monoclinic Ba<sub>3</sub>Au<sub>2</sub>P<sub>4</sub> in C2/m, #12 by rev-vdW-DF2 -> volume per atom 25.4 Å^3/atom